We ran PET-MAD corrected by r2SCAN, by classical dynamics on Ru2B3 (space group P63/mmc) (temperature: 1600) and found that its mean linear thermal expansion coefficient from 300 to 1600 K by molecular dynamics with a DFT-corrected potential is 8.9 10⁻⁶/K.
When Sr2LaSbO6 (space group P2_1/c, No. 14) (temperature: 1600) is calculated with PET-MAD corrected by r2SCAN, by classical dynamics, the mean linear thermal expansion coefficient from 300 to 1600 K by molecular dynamics with a DFT-corrected potential is 11.5 10⁻⁶/K.